Computed values

Crystal	Symmetry	System	Functional	Remark	Result
lithium borocarbide	No. 160	-	r²SCAN	-	net magnetic moment 0.00 μB per atom
Li16Cu5Al11	No. 216	-	r²SCAN	-	volume 14.3 Å³ per atom
Ga2Al3SeI9	No. 1	-	HSE06	-	theoretical least direct gap 4.05 eV
CdZn3Se4	No. 4	-	r2SCAN+rVV10	-	formation energy -0.80 eV per atom
Mg4MnO5	No. 87	-	Boltzmann equation in r2SCAN+U	without scattering by spins	ratio of the best direction's lattice thermal conductivity to the worst's at 300 K by the Boltzmann equation in r2SCAN+U 1.04; lattice thermal conductivity in its worst direction at 300 K by the Boltzmann equation in r2SCAN+U 18.78 W/(m K); mean lattice thermal conductivity at 300 K by the Boltzmann equation in r2SCAN+U 19.25 W/(m K); mean lattice thermal conductivity in r2SCAN+U at 300 K in grains of 20 nm 6.5 W/(m K)
AuAlSnTe4	No. 10	-	Boltzmann equation in r2SCAN+rVV10	without scattering by electrons; metallic, and in good metals electrons carry most of the heat; the lattice part leaves out scattering by electrons, so may be too high	ratio of the best direction's lattice thermal conductivity to the worst's at 300 K by the Boltzmann equation in r2SCAN 3.08; lattice thermal conductivity in its worst direction at 300 K by the Boltzmann equation in r2SCAN 0.61 W/(m K); mean lattice thermal conductivity at 300 K by the Boltzmann equation in r2SCAN 1.07 W/(m K)
Sc2SnN	P63/mmc	-	phonons alone in r2SCAN, at 300 K	-	mean free path of electrons at 300 K 11.4 nm
Mg2NiGa	No. 194	-	r²SCAN	-	net magnetic moment 0.00 μB per atom
ScHf3Zr2CuTe2	No. 38	element: Te	r2SCAN+rVV10, harmonic	-	lowest optical phonon at Γ (negative if imaginary) by r2SCAN 95 cm⁻¹; highest phonon at Γ without the LO shift by r2SCAN 231 cm⁻¹; lowest phonon among the waves that double the cell (negative if imaginary) by r2SCAN 56 cm⁻¹; most imaginary phonon (negative, or 0 if there is none) by r2SCAN 0 cm⁻¹; top of the phonon spectrum by r2SCAN 254 cm⁻¹; mean phonon frequency by r2SCAN 147 cm⁻¹
orthorhombic ZnSnN2	Pna21	-	HSE06	-	theoretical least direct gap 1.36 eV
Dy2Ti2O7	Fd-3m	-	r²SCAN	-	formation energy -3.67 eV per atom
V3(O2)F13	No. 5	-	r2SCAN+U+rVV10	-	theoretical least direct gap 1.30 eV
HfSiAs	No. 129	-	r²SCAN	-	theoretical band gap 0.00 eV
Ba3Lu2Y2O9	No. 146	-	r²SCAN	-	density 6.79 g/cm³; energy above competing phases -1 meV/atom; cohesive energy 6.52 eV/atom
ScGaS3	Cc	-	HSE06	-	theoretical band gap 3.07 eV
ilmenite-type CuVO3	No. 148	-	derived from AMSET without the carriers' screening of phonons (r2SCAN's bands fitted to HSE06's, with spin-orbit coupling), and from the phonons' Boltzmann equation (r2SCAN)	-	peak figure of merit with holes at 600 K for the lattice scaled from 300 K 0.27
Ti2Ta2O9	P2/m	-	r²SCAN	-	volume 12.7 Å³ per atom
Co2Si3Se3	No. 148	-	r2SCAN+rVV10	-	density 5.52 g/cm³; energy above competing phases 128 meV/atom; cohesive energy 4.43 eV/atom
SmRh3O6	No. 12	-	r²SCAN	4f levels left out	theoretical band gap 1.85 eV
Er7Ga2Si6	Immm	wavelength: 633, thickness: 10	r2SCAN+rVV10	-	yellowness b* -1; chroma C* 3; share of sunlight that a flat surface absorbs 52 %; transmittance of daylight through a film 10 nm thick 27 %; width of the hyperbolic range of photon energy 0.00 eV; contrast of the reflectance between polarisations at 633 nm 3 points
Ac2Te3S2	Cmmm	(010) surface	r²SCAN	-	surface energy 0.05 J/m²
Sr4TiTa3O12	No. 65	-	r²SCAN	-	volume 12.9 Å³ per atom
Bi2Br5Cl(111) surface	No. 6	-	r2SCAN+rVV10	-	surface energy 0.15 J/m²
ε-Hf3N2	-	-	r²SCAN	-	formation energy -1.61 eV per atom